DFT results

According to RPBE on r²SCAN geometries, a PKA on the S sublattice of molybdenum disulfide (2H polytype (3 Mo neighbours), 150-atom box at 0 K on the r2SCAN+rVV10 lattice, knock-on velocity parallel to [-0.18 -0.82 1 0.12], 50° from head-on at a bonded neighbour, clearing the Mo atom 3.9 Å ahead by 0.8 Å, single 24.8 eV knock-on run) (remark: not checked against measurements) has a stored energy of the relaxed damage of 5.85 eV.

According to PBEsol on r²SCAN geometries, a PKA on the Ga sublattice of gallium phosphide [F$\bar{4}$3m] (single 18.8 eV recoil event, 4 P nearest neighbours, 144-atom supercell at 0 K, initial velocity ~3° from [100] and 53° from the vector to one of those neighbours, aimed to miss the P atom 4.2 Å ahead by 1.8 Å) (remark: not checked against measurements) has a stored energy of the relaxed damage of 6.03 eV.